First-principles data

Compound; System; Functional; Minimum interatomic distance between Al of the adsorbed molecule and C of the inhibitor layer [Å]; z-position of the precursor Al relative to the top heavy atom of the undisturbed layer [Å]; q_Bader of the adsorbed molecule [e]
clean Cu(111) surface; "hydridodimethylaluminium adsorbed on a full inhibitor layer of butanethiol (bound by BuSH → C4H9S* + ½ H2; 6.1 per nm²), 1.48 nm² surface unit cell"; r2SCAN+rVV10; 2.91; 2.7; 0.01